Calculated properties

## ScAg2In [Fm-3m]
r2SCAN results
calculated Eg: 0.0 eV

## CuSi₂P₃ [Imm2, No. 44]
r2SCAN results
imaginary dielectric function ε2 (interband only) at 0.5 eV: 0.34
imaginary dielectric function ε2 (interband only) at 0.75 eV: 0.29
imaginary dielectric function ε2 (interband only) at 1 eV: 0.37
imaginary dielectric function ε2 (interband only) at 1.25 eV: 0.74
imaginary dielectric function ε2 (interband only) at 1.5 eV: 0.97
imaginary dielectric function ε2 (interband only) at 2 eV: 1.7